{"compound": "MFM capacitor at V = 0 (film: Pca21 Hf₀.₅Zr₀.₅O₂ (001), both electrodes: W (110))", "system": "8 cation planes thick, ordered alloy, bcc W strained to fit the film, abrupt single-domain model, polarization counted from cubic fluorite, with La in place of all the outermost cations and 1/2 O removed for each outermost cation at its top interface, polarized away from the top interface, planes counted from the interface that the polarization points away from", "method": "r2SCAN+rVV10", "remark": "not checked against measurements", "Fermi-level density of states of cation layer 1 [per eV per cation]": 0.058, "Fermi-level density of states of cation layer 2 [per eV per cation]": 0.0019, "Fermi-level density of states of cation layer 3 [per eV per cation]": 0.00013, "Fermi-level density of states of cation layer 4 [per eV per cation]": 1.3e-05, "Fermi-level density of states of cation layer 5 [per eV per cation]": 4.7e-05, "Fermi-level density of states of cation layer 6 [per eV per cation]": 0.00061}
{"compound": "4H-SiC", "system": "In_{C}, 4H polytype, hexagonal C site, charge state +1, 2 unpaired electrons, free-carrier scattering neglected, defect concentration 1×10²⁰ cm⁻³, T = 300 K, RTA", "method": "r2SCAN + T-matrix and Boltzmann transport", "remark": "this method missed its lab check on dopants that give free carriers; the defect's scattering is probably a little low; leaves out scattering by the defect's spin or reorientation", "phonon frequency f_50 at 50% of the accumulated κph [THz]": 2.4, "mean free path below which phonons carry 50% of the heat [nm]": 370}